{"formula": "rhombohedral CuAs2PtO6", "sg": "#146", "xc": "DFT-PBEsol", "magnetization M [μB per atom]": 0.10}
{"formula": "tetragonal AlNi2Co", "sg": "#123", "xc": "DFT (LDA)", "magnetization M [μB per atom]": 0.40}
{"formula": "rhombohedral VTiO3", "sg": "#161", "xc": "DFT-PBEsol", "remark": "not the ground state", "magnetization M [μB per atom]": 0.27}
{"formula": "trigonal NbMoTiO6", "sg": "#163", "xc": "TASK", "remark": "not the ground state", "magnetization M [μB per atom]": 0.33}
{"formula": "cubic WCrPb2O6", "sg": "#225", "xc": "DFT-HSE06", "magnetization M [μB per atom]": 0.20}
{"formula": "rutile VO2", "sg": "P42/mnm", "case": "-0.75% uniaxial strain along [110]", "xc": "DFT-r2SCAN", "magnetization M [μB per atom]": 0.33}
{"formula": "tetragonal Ni3PdFeRe3", "sg": "#99", "xc": "DFT-PBEsol", "magnetization M [μB per atom]": 0.40}
{"formula": "tetragonal CrBaS2", "sg": "#129", "case": "under biaxial strain of +3% in the (001) plane", "xc": "DFT-PBEsol", "magnetization M [μB per atom]": 1.00}